We ran LAK on r²SCAN geometries on an O atom (bonded to 1 In, 2 Ga and 1 Zn; 2.90 Å from the defect) at an O vacancy (charge 0; the missing O was bonded to 2 In and 1 Ga; nearest metals Ga at 1.7 Å, In at 2.0 Å, In at 2.5 Å, Zn at 2.9 Å and In at 3.0 Å) in amorphous InGaZnO4 cooled from the melt at 270 K/ps (remark: such values missed their lab check; a learned potential made the glass) and found that its oxygen-17 quadrupolar coupling C_Q is 2.86 MHz.
When the reaction ScI3* + Al* → ScI2* + AlI* on Al/Sc-terminated Al3Sc(111) is calculated with optB88-vdW//rev-vdW-DF2 (remark: this method puts whole depositions too far uphill), the reaction energy for separately adsorbed reactants and products is 0.92 eV.
When the electron-impact fragmentation of SiOClBr gas into the cation SiOBr⁺ and the atomic anion Cl⁻ is calculated with B2GP-PLYP-D3(BJ)//ωB97X-D3(BJ) (remark: not checked against measurements), the thermodynamic threshold energy at 0 K is 9.68 eV.
We ran CCSD(T)//ωB97X-D3(BJ) on the gas-phase EI fragmentation CrOF3 + e⁻ → [CrF3]⁺ + O + 2e⁻ (remark: not checked against measurements; some of this molecule's thresholds have a large triples correction) and found that its thermodynamic threshold energy at 0 K is 15.60 eV.
When the reaction O-H* + HfCpCl3 → O-HfCl3* + CpH (HfCpCl3 = trichloro(cyclopentadienyl)hafnium) on model SiOCH: methylated a-SiO2, 2.8 Si-CH3 nm⁻², 1.4 OH nm⁻² (supercell area 1.45 nm², p_gas = 10 Pa) is calculated with transition-state theory on ωB97M-V//r²SCAN+rVV10 (remark: r2SCAN+rVV10 missed its lab check on sticking probabilities; one patch of a glass that a learned potential made; the slab may have a lower form; with estimated vibrations), the lg(r_net / s⁻¹) per site, competing pathways excluded, T = 150 °C is -8.0, the lg(r_net / s⁻¹) per site, competing pathways excluded, T = 250 °C is -6.9, the lg(r_net / s⁻¹) per site, competing pathways excluded, T = 350 °C is -6.1 and the lg(r_net / s⁻¹) per site, competing pathways excluded, T = 450 °C is -5.5.
We ran RPBE on the (133) twin boundary in TiSi2 with the C54 structure (cell setting with a < b < c) (remark: not checked against measurements) and found that its grain-boundary energy, γGB is 0.552 J/m².
When the reaction Hf(MeCp)2Me2 → Hf(MeCp)Me2* + MeCp* (Hf(MeCp)2Me2 = dimethylbis(methylcyclopentadienyl)hafnium) on pristine W(110) (supercell area 1.13 nm², p_gas = 10 Pa) is calculated with transition-state theory on optB88-vdW//r²SCAN+rVV10 (remark: r2SCAN+rVV10 missed its lab check on sticking probabilities; a higher saddle may lie on the way; crowded by its periodic images; no saddle was found; other bonds change too; the adsorbed molecule has a nearly broken bond; the product can fall back, so it assumes a further step that takes 1 s; with estimated vibrations), the lg(r_net / s⁻¹) per site, competing pathways excluded, T = 150 °C is -3.4, the lg(r_net / s⁻¹) per site, competing pathways excluded, T = 250 °C is -2.7, the lg(r_net / s⁻¹) per site, competing pathways excluded, T = 350 °C is -2.2 and the lg(r_net / s⁻¹) per site, competing pathways excluded, T = 450 °C is -3.4.
We ran RPBE//rev-vdW-DF2 on an adlayer of NH2 on Ni(111) (0.85 nm² cell) (remark: not checked against measurements; lies above a mixture of thinner and denser layers in rev-vdW-DF2) and found that its average formation energy per adsorbate at a coverage of 10.6 nm⁻², relative to gas-phase NH3 and H2 is 0.59 eV.